DFT results

GaMo4Te4S4 (F-43m) by r2SCAN => saturation magnetization 0.039 T
La18Co28In3 (I4/mmm) by r2SCAN => saturation magnetization 0.40 T, spin polarization ratio at the Fermi level -19 %
K2Cu2MnTe4 (C2/m, monoclinic) by r²SCAN+rVV10 => saturation magnetization 0.17 T, spin polarization ratio at the Fermi level 58 %
K4YPu3O12 (I4/mmm, tetragonal) by r2SCAN => saturation magnetization 0.19 T
MoMnFe2 (F-43m, cubic) by r2SCAN => saturation magnetization 1.37 T, spin polarization ratio at the Fermi level 43 %
Ag(PF6)2 (P-1, triclinic) by r²SCAN+rVV10 => saturation magnetization 0.066 T
FePd3Pt2 (Cmmm, orthorhombic) by r2SCAN => saturation magnetization 0.66 T, spin polarization ratio at the Fermi level -31 %
Cs2LaPuS4 (P2/m, monoclinic) by r²SCAN+rVV10 => saturation magnetization 0.23 T